DFT results

freestanding (1̄11)-oriented monoclinic Hf₀.₅Zr₀.₅O₂ (P21/c) thin film with a thickness of 6 cation layers, Hf and Zr in alternate planes, bare, doped with 1 Ge for Hf per 44 Å² cell, dopants in the middle layers / LDA on r²SCAN+rVV10 geometries (remark: not checked against measurements) / solution energy (rutile GeO₂ consumed, monoclinic HfO₂ formed): 1.083 eV per Ge / magnitude of the change in the vacuum-level step ΔE_vac due to doping: 0.03 eV